uncovered Cu(111) vs. NH<sub>2</sub>/NH-terminated amorphous Si<sub>3</sub>N<sub>4</sub> (4.3 and 4.3 per nm² respectively), initial uptake of tetrakis(tert-butoxo)hafnium after the inhibitor 3-hexyne (100 Pa; a full layer wherever it stays), precursor partial pressure 10 Pa | transition-state theory on optB88-vdW//r2SCAN+rVV10 (no better than guessing on published processes) (remark: r2SCAN+rVV10 missed its lab check on sticking probabilities; first steps on ideal surfaces, not a film's selectivity; one patch of a glass that a learned potential made; the limits are for a further step that takes 1 s or no time; the slab has a lower form; this approach missed its lab check on selectivity; uptake on Cu(111) is rough) | lower limit of log10 of the uptake-rate ratio Cu(111)/Si<sub>3</sub>N<sub>4</sub> at 250 °C: -3.7 | lower limit of log10 of the uptake-rate ratio Cu(111)/Si<sub>3</sub>N<sub>4</sub> at 350 °C: -4.7 | upper limit of log10 of the uptake rate on Cu(111) over that on Si<sub>3</sub>N<sub>4</sub> at 250 °C: -0.7 | upper limit of log10 of the uptake rate on Cu(111) over that on Si<sub>3</sub>N<sub>4</sub> at 350 °C: -0.3